Crystal, Space group, Case, Method, Remark, Result
triclinic Al2Ga4P3As3, P1, -3% [010] uniaxial strain, GFN1-xTB (tight binding), -, E_strain 5.459 meV atom⁻¹; uniaxial stress (tension positive) -2.657 GPa
orthorhombic CaZn2Cu3, Cmmm, -3% [100] uniaxial strain, PW91, -, E_strain 4.824 meV atom⁻¹; uniaxial stress (tension positive) -3.289 GPa
hexagonal BN, -, "[1-100] axis strained by +3.6%, remaining dimensions unchanged", rev-vdW-DF2, -, E_strain 29.80 meV atom⁻¹; uniaxial stress (tension positive) 29.12 GPa
rhombohedral RuCo3Si4, R3, biaxially strained by +1.5% in the (10-10) plane, GGA-PBEsol, doubtful, E_strain 6.128 meV atom⁻¹